First-principles data

Calculations on the copper iron chromium oxide CuFeCrO4 (P4122) with r2SCAN+U yield an other spins edge below the valence band top of 0.33 eV and an other spins edge above the conduction band bottom of 0.91 eV.

Calculations on DyPS4 (I41/acd) with r²SCAN yield an elastic constant (C11) of 67.7 GPa, an elastic constant (C12) of 32.6 GPa, an elastic constant (C13) of 28.3 GPa, an elastic constant (C33) of 102 GPa, an elastic constant (C44) of 27.8 GPa and an elastic constant (C66) of 26.1 GPa.

Calculations on Ba2Pd6InAl (C2/m) with r²SCAN yield a plasma frequency of 3.23 eV, a rms Fermi velocity of 5.61 ×10⁵ m/s, a resistivity times mean free path of 27.6 ×10⁻¹⁶ Ω m², a lowest plasma frequency of 2.95 eV, a highest plasma frequency of 3.42 eV and a resistivity times mean free path along best axis of 24.4 ×10⁻¹⁶ Ω m².

With r2SCAN+rVV10, we obtain for KCdBr2F (P21/m) a mean electron effective mass of 0.41 m_e.

Calculations on CeHS (P63/mmc) with r²SCAN yield a quadrupole coupling size (S) of 1.36 MHz and a highest NQR line (S) of 0.690 MHz.

With r²SCAN, we obtain for Mg4AuGa3 (P4/mmm) a permittivity at 633 nm (ε1) of -28 and a permittivity at 633 nm (ε2) of 5.8.

Calculations on Sr6In5Al (Cmmm) with r²SCAN yield a plasma frequency of 5.24 eV, a rms Fermi velocity of 8.24 ×10⁵ m/s, a resistivity times mean free path of 15.4 ×10⁻¹⁶ Ω m², a lowest plasma frequency of 4.86 eV, a highest plasma frequency of 5.44 eV and a resistivity times mean free path along best axis of 14.3 ×10⁻¹⁶ Ω m².

Calculations on AsS (arsenic(II) sulfide) (C2/m) with r2SCAN+rVV10 yield a quadrupole coupling size (S) of 34.4 MHz and a highest NQR line (S) of 17.6 MHz.